DFT results

C₂H₄ on pristine TiN(111) with an outermost Ti layer (molecularly adsorbed at 1.08 per nm²) was studied in vdW-DF2 (remark: at best metastable, as a reacted form is lower in r2SCAN+rVV10), where its shortest bond from adsorbate C to surface Ti equals 2.29 angstrom.
Within r2SCAN+rVV10, HMDS/bare Ti(0001) (molecularly adsorbed at 0.84 per nm²) (remark: the slab's magnetism is unchecked; the slab's magnetism is probably much exaggerated; at best metastable, as a reacted form is lower in r2SCAN+rVV10) is found to have a shortest bond from adsorbate C to surface Ti of 2.74 angstrom, a shortest bond from adsorbate N to surface Ti of 2.42 angstrom, a largest change in d(Si–N) from the free to the adsorbed molecule of 0.066 angstrom, a largest change in d(N–H) from the free to the adsorbed molecule of 0.020 angstrom and a largest change in d(C–H) from the free to the adsorbed molecule of 0.016 angstrom.
CH3CH2CH adsorbed on Si/Ti-terminated Ti5Si3(0001) was studied in rev-vdW-DF2 (remark: the program warned about an electronic state), where its shortest C–Ti bond length between adsorbate and surface equals 2.08 angstrom, its shortest H–Ti bond length between adsorbate and surface equals 1.97 angstrom, its maximum C-H bond length within the adsorbate equals 1.14 angstrom and its d_max(C-C) within the adsorbate equals 1.53 angstrom.